AlN, titanium–beryllium defect pair (TiAl–BeAl), charge +1, spin 1/2, about Cs symmetry, nucleus: Al with 4 N at 1.87 to 1.89 Å, 1.89 Å from the atom with the most spin
functional: HSE
remark: the isotropic part lacks core polarization
principal ²⁷Al hyperfine value (smallest in size): -25.4 MHz
principal ²⁷Al hyperfine value (middle in size): -28.4 MHz
principal ²⁷Al hyperfine value (largest in size): -29.2 MHz